First-principles data

Crystal	System	Method	Remark	Gallium-71 quadrupolar coupling C_Q [MHz]	Asymmetry parameter η of the electric field gradient tensor
low-density amorphous InGaZnO$_4$ (4.75 g/cm³)	Ga atom (bonded to 4 O; 3.22 Å from the defect) at interstitial H (charge -1; as H on metal; nearest metals Ga at 1.6 Å, Zn at 2.1 Å, Ga at 3.2 Å, Zn at 3.4 Å and In at 3.7 Å)	r2SCAN meta-GGA	such values missed their lab check; a learned potential made the glass; usually not the lowest form at this charge; the sign means little, as η is near 1	14.6	0.93